r2SCAN gives tetragonal RaAg<sub>2</sub>O<sub>4</sub> (I4<sub>1</sub>/a) a silver 4d occupation number per atom of 9.1, a centre of gravity of the occupied Ag 4d states with respect to the top of the valence band of -4.10 eV, an oxygen 2p occupation number per atom of 5.0 and a centre of gravity of the occupied O 2p states with respect to the top of the valence band of -2.11 eV.
r2SCAN gives orthorhombic BaMoO<sub>4</sub> (Pnma) a principal EFG component V<sub>zz</sub> at the Ba site of 11.9 ×10²¹ V/m², an electric field gradient asymmetry η at the barium nucleus of 0.33, an absolute value of the nuclear quadrupole coupling constant of barium of 68.2 MHz, a highest zero-field quadrupole resonance frequency of the Ba nuclei of 34.7 MHz, a principal EFG component V<sub>zz</sub> at the Mo site of 2.36 ×10²¹ V/m² and an electric field gradient asymmetry η at the molybdenum nucleus of 0.67.
r²SCAN+rVV10 shifted to the HSE06 gap gives monoclinic Y<sub>2</sub>BrCl<sub>2</sub> (C2/m) a computed absorption edge offset above E<sub>g</sub> of 0.13 eV, an optical absorption edge at 10 μm⁻¹ (direct transitions only) of 1.42 eV, an α<sub>dir</sub>(589 nm) of 23 per μm and a theoretical maximum power conversion efficiency of a 0.5 μm thick solar cell from direct absorption of 29.2 %.
r²SCAN+rVV10 gives C7H4F2O2 (P21/c) an enthalpy of formation of -0.56 eV atom⁻¹.
r²SCAN+rVV10 gives CH6MnN10 (P21/c) an E_above_hull of 301 meV atom⁻¹, a cohesive energy of the solid of 4.02 eV atom⁻¹ and a density of 1.85 g cm⁻³.
r²SCAN+rVV10 predicts that Y6AlBi2 (P-62m) has a net spin moment of 0.66 μB/atom.
r²SCAN+rVV10 gives monoclinic C<sub>5</sub>H<sub>9</sub>Br<sub>4</sub>FeN<sub>2</sub> (P2<sub>1</sub>) a hole effective mass along the c axis of 2.3 m0 and a hole effective mass along a of 21 m0.
r²SCAN+rVV10 predicts that monoclinic C<sub>11</sub>H<sub>22</sub>N<sub>2</sub>S<sub>4</sub> (P2<sub>1</sub>) has a cell volume per atom of 9.6 Å³ per atom.
r2SCAN predicts that cubic Al<sub>3</sub>TiN<sub>4</sub> (Pm-3m) has a real dielectric function ε<sub>1</sub>(633 nm) of 0.61 and an imaginary part of the dielectric function at 633 nm of 0.28.
r2SCAN gives cubic TiNbMoCo (F-43m) an imaginary part of the dielectric constant due to interband transitions at 0.5 eV of 43, an imaginary part of the dielectric constant due to interband transitions at 0.75 eV of 53, an imaginary part of the dielectric constant due to interband transitions at 1 eV of 55, an imaginary part of the dielectric constant due to interband transitions at 1.25 eV of 56, an imaginary part of the dielectric constant due to interband transitions at 1.5 eV of 42 and an imaginary part of the dielectric constant due to interband transitions at 2 eV of 37.
r²SCAN shifted to the HSE06 gap + SOC gives BaTeF6 (C2/m) an optical absorption edge at 1 μm⁻¹ (direct transitions only) of 5.22 eV, a computed absorption edge offset above E<sub>g</sub> of 0.00 eV, an optical absorption edge at 10 μm⁻¹ (direct transitions only) of 5.29 eV, an α<sub>dir</sub>(589 nm) of 0.00 per μm and a theoretical maximum power conversion efficiency of a 0.5 μm thick solar cell from direct absorption of 0.0 %.
r2SCAN gives CaRh3Sn2 (P6mm) a N_3d(E<sub>F</sub>) of Ca in states/(eV·Ca atom) of 0.13, a N_4d(E<sub>F</sub>) of Rh in states/(eV·Rh atom) of 0.52, a N_5s(E<sub>F</sub>) of Sn in states/(eV·Sn atom) of 0.028 and a N_5p(E<sub>F</sub>) of Sn in states/(eV·Sn atom) of 0.36.
r2SCAN gives ZrCuGaGe (P4/nmm) an ω<sub>p</sub> of 5.24 eV, a root-mean-square Fermi velocity of 6.06 ×10⁵ m/s, a resistivity–mean free path product (ρλ) of 11.3 ×10⁻¹⁶ Ω m², a smallest intraband plasma frequency of 4.82 eV, a ħω_p (max) of 5.45 eV and a resistivity scaling figure of merit ρλ for the best axis of 10.7 ×10⁻¹⁶ Ω m².
r2SCAN predicts that monoclinic Cu<sub>3</sub>Nb(PO<sub>4</sub>)<sub>4</sub> (Pm) has a Bader partial charge averaged over Cu sites of 1.35 e, a Bader partial charge averaged over Nb sites of 2.91 e, a Bader partial charge averaged over P sites of 3.87 e and a Bader partial charge averaged over O sites of -1.40 e.
r2SCAN gives V2RhPt8 (C2/m) a N_3d(E<sub>F</sub>) of V in states/(eV·V atom) of 1.25, a N_4d(E<sub>F</sub>) of Rh in states/(eV·Rh atom) of 1.44 and a N_5d(E<sub>F</sub>) of Pt in states/(eV·Pt atom) of 0.70.
r2SCAN gives rhombohedral Na<sub>4</sub>NiMn<sub>3</sub>S<sub>8</sub> (R-3m) a magnetisation μ<sub>0M</sub> of 0.37 T and a spin polarization at the Fermi level of 99 %.
r²SCAN+rVV10 predicts that monoclinic Rb<sub>5</sub>GaBr<sub>6</sub> (C2/m) has a principal EFG component V<sub>zz</sub> at the Ga site of -0.09 ×10²¹ V/m², an electric field gradient asymmetry η at the gallium nucleus of 0.25, an absolute value of the nuclear quadrupole coupling constant of gallium of 0.373 MHz and a highest zero-field quadrupole resonance frequency of the Ga nuclei of 0.189 MHz.
r²SCAN+rVV10 predicts that monoclinic CsBaMnS<sub>4</sub> (P2<sub>1</sub>/m) has an E_above_hull of 61 meV atom⁻¹, a cohesive energy of the solid of 4.05 eV atom⁻¹ and a density of 3.74 g cm⁻³.
r2SCAN gives monoclinic YbIn<sub>2</sub>O(BO<sub>3</sub>)<sub>2</sub> (C2) a computed fundamental gap including spin–orbit effects of 0.00 eV.
r2SCAN gives rhombohedral Ca<sub>5</sub>Y<sub>3</sub>S<sub>8</sub> (R-3m) a N(E<sub>F</sub>) of 0.31 per eV per atom.
r²SCAN+rVV10 gives C20H14Br4N6O6 (P-1) a Bader partial charge averaged over C sites of 0.39 e, a Bader partial charge averaged over H sites of 0.33 e, a Bader partial charge averaged over O sites of -1.23 e, a Bader partial charge averaged over N sites of -0.83 e and a Bader partial charge averaged over Br sites of -0.01 e.
r2SCAN gives monoclinic K<sub>2</sub>PtF<sub>8</sub> (C2/m) a splitting between the top valence band and the next same-spin band of 0.05 eV.
r²SCAN+rVV10 predicts that CsKBaCdBi2 (Pmc21) has an average Bader volume of Cs of 43.5 Å³, an average Bader volume of K of 26.8 Å³, an average Bader volume of Ba of 30.4 Å³, an average Bader volume of Cd of 30.0 Å³ and an average Bader volume of Bi of 56.2 Å³.
HSE06 gives orthorhombic Na<sub>4</sub>PbF<sub>6</sub> (Cmcm) a computed E<sub>g</sub> of 6.14 eV.
r2SCAN predicts that tetragonal Y<sub>2</sub>CoNi<sub>3</sub>Si<sub>4</sub> (P-4m2) has an ω<sub>p</sub> of 3.33 eV, a root-mean-square Fermi velocity of 3.79 ×10⁵ m/s, a resistivity–mean free path product (ρλ) of 18.3 ×10⁻¹⁶ Ω m², a smallest intraband plasma frequency of 2.73 eV, a ħω_p (max) of 3.60 eV and a resistivity scaling figure of merit ρλ for the best axis of 15.9 ×10⁻¹⁶ Ω m².
r²SCAN+rVV10 gives monoclinic In<sub>2</sub>PaBr<sub>6</sub> (P2<sub>1</sub>/c) a hole effective mass at 14° from the normal to the bc plane of 50 m0.
r²SCAN+rVV10 gives monoclinic C<sub>10</sub>H<sub>16</sub>Cl<sub>2</sub>Si<sub>2</sub> (P2<sub>1</sub>/c) an energy offset between the first and second valence bands of 0.01 eV.
r²SCAN+rVV10 predicts that orthorhombic Rb<sub>2</sub>BaCdSb<sub>2</sub> (Pmc2<sub>1</sub>) has an E_above_hull of 0.0 meV atom⁻¹, a cohesive energy of the solid of 2.58 eV atom⁻¹, a density of 4.98 g cm⁻³ and a formation energy with SOC of -0.779 eV atom⁻¹.
r²SCAN+rVV10 predicts that monoclinic C<sub>10</sub>H<sub>14</sub>NO<sub>5</sub>P (P2<sub>1</sub>) has a cell volume per atom of 9.1 Å³ per atom.
r2SCAN predicts that CaY2Al6 (P6/mmm) (remark: metallic, and in good metals electrons carry most of the heat) has a B/G ratio of 1.17, a longitudinal wave velocity of 6.69 km/s, a transverse speed of sound of 4.23 km/s, a Debye-averaged speed of sound of 4.65 km/s, a Debye temperature (Θ<sub>D</sub>) of 499 K and a minimum lattice thermal conductivity of 1.1 W/m-K.
r2SCAN predicts that cubic ScMg<sub>3</sub> (Fm-3m) has an average Bader volume of Sc of 19.6 Å³ and an average Bader volume of Mg of 23.4 Å³.
r²SCAN+rVV10 predicts that triclinic KTlGeSeS<sub>2</sub> (P-1) has an electron band mass of 1.10 m0.